Calculations on the dissociation of adsorbed SiH2OH into adsorbed SiHOH and H on Ru(10-11) with harmonic transition-state theory on r2SCAN+rVV10//rev-vdW-DF2 (remark: the same calculation in rev-vdW-DF2 missed its lab check on barriers; the barrier may be far too high, as the path may not begin at the reactant's lowest pose) yield a log10(k_f/s⁻¹) at 200 °C of 6.9, a log10(k_f/s⁻¹) at 300 °C of 7.9, a log10(k_f/s⁻¹) at 400 °C of 8.5 and a base-10 logarithm of the per-site reverse rate constant in s⁻¹ at 300 °C and unit coverages of 4.7.
With harmonic transition-state theory on r2SCAN+rVV10//rev-vdW-DF2, we obtain for direct dissociation of CN* to adsorbed C and adsorbed N over Mo(110) (remark: the same calculation in rev-vdW-DF2 missed its lab check on barriers) a log10(k_f/s⁻¹) at 200 °C of -2.5, a log10(k_f/s⁻¹) at 300 °C of 0.3, a log10(k_f/s⁻¹) at 400 °C of 2.2 and a base-10 logarithm of the per-site reverse rate constant in s⁻¹ at 300 °C and unit coverages of -5.2.
Calculations on the reaction Al(Me-amd)(CH3)2* → Al(Me-amd)(CH3)* + CH3* on Cu(111) (Me-amd: N,N'-dimethylacetamidinate) with harmonic transition-state theory on RPBE//rev-vdW-DF2 (remark: the reactant is unbound in this method, so this means little) yield a log10(k_f/s⁻¹) at 200 °C of 9.7, a log10(k_f/s⁻¹) at 300 °C of 10.4 and a log10(k_f/s⁻¹) at 400 °C of 10.8.
Calculations on the reaction SiBr2Cl2* → SiBr2Cl* + Cl* on Si-terminated tetragonal MoSi2(112) with harmonic transition-state theory on r2SCAN+rVV10//rev-vdW-DF2 (remark: the same calculation in rev-vdW-DF2 missed its lab check on barriers) yield a log10(k_f/s⁻¹) at 200 °C of 3.8, a log10(k_f/s⁻¹) at 300 °C of 5.5, a log10(k_f/s⁻¹) at 400 °C of 6.7, a base-10 logarithm of the per-site reverse rate constant in s⁻¹ at 300 °C and unit coverages of -8.7 and a log10 of the reactive sticking coefficient at 300 °C of -7.3.
With harmonic transition-state theory on RPBE//rev-vdW-DF2, we obtain for the reaction AlH2(acac)* → AlH(acac)* + H* on Al-terminated θ-CuAl2(001) (acac: acetylacetonate) (remark: the surface itself rearranges) a log10(k_f/s⁻¹) at 200 °C of 6.3, a log10(k_f/s⁻¹) at 300 °C of 7.5, a log10(k_f/s⁻¹) at 400 °C of 8.4 and a base-10 logarithm of the per-site reverse rate constant in s⁻¹ at 300 °C and unit coverages of 7.4.
Calculations on H transfer from adsorbed CH2 to the Ni/Si-terminated NiSi(010) surface (unit cell with b < a < c) to give CH* and H* with harmonic transition-state theory on r2SCAN+rVV10//rev-vdW-DF2 (remark: the same calculation in rev-vdW-DF2 missed its lab check on barriers) yield a log10(k_f/s⁻¹) at 200 °C of 4.9, a log10(k_f/s⁻¹) at 300 °C of 6.3, a log10(k_f/s⁻¹) at 400 °C of 7.3 and a base-10 logarithm of the per-site reverse rate constant in s⁻¹ at 300 °C and unit coverages of 6.6.
With harmonic transition-state theory on RPBE//rev-vdW-DF2, we obtain for the reaction Ti(cyclo[CCHCHCHCH])(Cp)* → Ti(Cp)* + cyclo[CCHCHCHCH]* on Si-terminated C49-TiSi2(021) (axes a < c < b) (remark: the surface itself rearranges) a log10(k_f/s⁻¹) at 200 °C of 1.7, a log10(k_f/s⁻¹) at 300 °C of 3.7, a log10(k_f/s⁻¹) at 400 °C of 5.2 and a base-10 logarithm of the per-site reverse rate constant in s⁻¹ at 300 °C and unit coverages of 6.4.
With harmonic transition-state theory on r2SCAN+rVV10//rev-vdW-DF2, we obtain for CH3Cl(ads) → CH3(ads) + Cl(ads) on Si-terminated NbSi2(10-12) (remark: the same calculation in rev-vdW-DF2 missed its lab check on barriers) a log10(k_f/s⁻¹) at 200 °C of 7.8, a log10(k_f/s⁻¹) at 300 °C of 8.9, a log10(k_f/s⁻¹) at 400 °C of 9.6, a base-10 logarithm of the per-site reverse rate constant in s⁻¹ at 300 °C and unit coverages of -9.7 and a log10 of the reactive sticking coefficient at 300 °C of -2.8.
With harmonic transition-state theory on rev-vdW-DF2, we obtain for the reaction CH2CCO* → CH2C* + CO* on Rh(111) (remark: this method missed its lab check on barriers) a log10(k_f/s⁻¹) at 200 °C of 11.6, a log10(k_f/s⁻¹) at 300 °C of 11.9, a log10(k_f/s⁻¹) at 400 °C of 12.1, a base-10 logarithm of the per-site reverse rate constant in s⁻¹ at 300 °C and unit coverages of 1.0 and a log10 of the reactive sticking coefficient at 300 °C of 0.0.
With harmonic transition-state theory on rev-vdW-DF2, we obtain for the reaction Ti(cyclo[CCHCHCHCH])* → Ti* + cyclo[CCHCHCHCH]* on Al-terminated γ-TiAl(110) (remark: this method missed its lab check on barriers) a log10(k_f/s⁻¹) at 200 °C of -9.7, a log10(k_f/s⁻¹) at 300 °C of -5.7, a log10(k_f/s⁻¹) at 400 °C of -2.9 and a base-10 logarithm of the per-site reverse rate constant in s⁻¹ at 300 °C and unit coverages of 9.0.
Calculations on the formation of MoO(NH)Cl* and OH* from MoO(NH)(OH)Cl* on the Mo/N-terminated (001) facet of β-phase Mo2N with harmonic transition-state theory on optB88-vdW//rev-vdW-DF2 (remark: the same calculation in rev-vdW-DF2 missed its lab check on barriers) yield a log10(k_f/s⁻¹) at 200 °C of 3.3, a log10(k_f/s⁻¹) at 300 °C of 5.0, a log10(k_f/s⁻¹) at 400 °C of 6.2 and a base-10 logarithm of the per-site reverse rate constant in s⁻¹ at 300 °C and unit coverages of 12.0.
With harmonic transition-state theory on r2SCAN+rVV10//rev-vdW-DF2, we obtain for the elementary step CHNH2(ad) → NH2(ad) + CH(ad) on TiSi(210) terminated by Si atoms (axis order b < c < a) (remark: the same calculation in rev-vdW-DF2 missed its lab check on barriers) a log10(k_f/s⁻¹) at 200 °C of 2.0, a log10(k_f/s⁻¹) at 300 °C of 4.1, a log10(k_f/s⁻¹) at 400 °C of 5.5 and a base-10 logarithm of the per-site reverse rate constant in s⁻¹ at 300 °C and unit coverages of 1.4.